bare RuAl (110) substrate, surface Al atom (bonded to 6 Ru and 3 Al, and to O of the adsorbate; 0.1 Å above the adsorbate-free surface's top heavy atom) beside intact adsorbed COS, coverage 1.00 per nm² / r²SCAN+rVV10 (remark: at best metastable, as a reacted form is lower) / length of the shortest aluminum–ruthenium bond 2.52 Å / maximum Al–Ru bond length 2.73 Å / length of the shortest aluminum–aluminum bond 2.97 Å / largest bonded Al–Al distance 3.00 Å / length of the Al-O bond to the adsorbed species 1.92 Å